Task: estimate the r2SCAN+rVV10//rev-vdW-DF2 result for the reaction CHCCHCC* → CCHCC* + CH* on Ru(0001) (remark: not checked against measurements).
Answer: reaction energy with each species adsorbed separately -0.01 eV

Task: estimate the PBEsol on r2SCAN+rVV10 geometries result for SrTiO$_3$ in the perovskite structure with 6 La and 6 Al substituting for Sr and Ti, respectively, per 8 f.u. (one quasi-random cell, stress-free, space group Ama2, pseudocubic axes a ≤ b ≤ c) (remark: this method missed its lab check).
Answer: electronic contribution to the permittivity along a 5.05, high-frequency dielectric constant along b 5.01 and ε$_∞$ along c 5.01

Task: estimate the DFT-r2SCAN result for interstitial hydrogen in low-density amorphous InGaZnO$_4$ (5.53 g/cm³) (N = 168 atoms, sample 4, E$_F$ − E$_{CBM}$ = 0, with respect to ½H$_2$) (remark: a learned potential made the glass; not checked against measurements; includes a lasting rearrangement of the glass).
Answer: formation energy of a hydroxyl with two nearby trapped electrons at the most stable site in charge state -1 -0.42 eV

Task: estimate the dielectric-dependent range-separated hybrid r2SCAN result for Cl_Se–V_Se complex with both defects in the same Se plane of free-standing monolayer 2H-WSe$_2$ (remark: such values missed their lab check).
Answer: (1+/0) charge transition level above the VBM 1.05 eV, (1+/0) charge transition level below the CBM 1.52 eV, ε(+1/0) vs. vacuum -4.71 eV, (0/1-) charge transition level above the VBM 2.02 eV, (0/1-) charge transition level below the CBM 0.56 eV and ε(0/-1) vs. vacuum -3.75 eV

Q: What does r2SCAN+rVV10 give for the reaction BCl2* → BCl* + Cl* (decomposition of an adsorbed fragment; the group's Cl moves to a surface Ge atom that is two bonds from its site, and its B atom bonds to a surface Ge atom that is two bonds from its site) at the two atoms of one dimer (Ge-BCl2 and Ge-Cl) on clean Ge(001)-(2×1) apart from the reaction site (2.56 nm² simulation cell) (remark: not checked against measurements)?
A: The energy of reaction is 0.64 eV and the reaction energy into the product at the optimal site identified is 0.31 eV.

Task: estimate the rev-vdW-DF2 result for gaseous Co(tBu-amd)2 (from the crystal with space group Aea2, 2 formula units per primitive cell).
Answer: dipole moment μ 1.08 D, lowest harmonic vibrational wavenumber 9 1/cm and d$_{avg}$(Co–N) 1.988 Å

Task: estimate the PBE0-D3(BJ)//ωB97X-D3(BJ) result for the gas-phase dissociative electron attachment e⁻ + RuMeCl3 → RuCl3⁻ + CH3 (remark: not checked against measurements; a ground state's spin is unsure).
Answer: thermochemical threshold at 0 K -1.60 eV

Task: estimate the ωB97M-V/SMD//B3LYP-D4 result for the first transition state in the aqueous cleavage of the Si-N bond of Si(NH2)F2-N(SiH3)2 (a cluster model of silicon nitride) by F⁻ (3 further explicit waters, etchant at 1 mol/L, associative path; at this point: Si-F forms).
Answer: Si-N Wiberg bond order (bond to the leaving group) 0.79, intrinsic atomic orbital partial charge on the central silicon atom 1.95 e and IAO-derived partial atomic charge on the N being displaced -1.34 e